Ca₂BiSbSe₄F₂ (Imma) by r2SCANh (remark: doubtful: it includes the strain energy of another functional's geometry) => energy of mixing ΔE_mix (reference states: CaBiSe₂F and CaSbSe₂F, both in space group P4/nmm) 4.334 meV/atom